Simulation summary

nickel ditelluride (Pnnm) / PBEsol (remark: without LO-TO splitting) / maximum zone-center phonon frequency (no LO-TO splitting) 205 cm^-1
GaBNAs (P-6m2), ε_biax = +0.5% in the (0001) plane / PBEsol on HSE06 bands + SOC / one-third of the trace of the electron mobility tensor at 300 K 1579 cm²/(V s) / μn (∥ strain plane, avg., 300 K) 2244 cm²/(V s) / mobility of electrons along the normal to the strained plane at T = 300 K 249.8 cm²/(V s) / μh (300 K, directional average) 743.6 cm²/(V s) / average hole mobility in the strained plane at 300 K 1063 cm²/(V s) / hole mobility μh normal to the plane of strain at 300 K 104.1 cm²/(V s)
Na2Ga2O2SSe (Pm) / r²SCAN / average electron effective mass 0.28 mₑ
Y2PtAl (Amm2) / PBEsol / frequency of the lowest Γ-point optical mode (negative values denote imaginary frequencies) 88.07 cm^-1
Mg2GaSn (I4/mmm) / r²SCAN+D3(BJ) / density of states within about 0.2 eV of the Fermi energy 0.410 states/eV per atom / mean magnitude of the group velocity on the Fermi surface 12.25 10⁵ m/s
Pb3CdSTe3 (Amm2) / r²SCAN / direction-averaged hole mass mh (harmonic mean) 0.203 mₑ
Fr2RbBiH2F4 (I4/mmm) / PBEsol / average electron effective mass 0.80 mₑ
lithium zinc arsenide (R-3m) / rVV10 / frequency of the lowest Γ-point optical mode (negative values denote imaginary frequencies) 48.40 cm^-1